Calculated properties

Ba2CdTeO6 (space group R-3, #148), +3.6% biaxial strain in the (0001) plane; r2SCAN; energy difference ΔE with respect to the unstrained lattice: 23.92 meV per atom; average in-plane stress (σ_xx + σ_yy)/2 (tensile > 0): 7.025 GPa
Ca2HfNbSb4 (space group P2/m, #10); HSE06; computed energy gap: 0.00 eV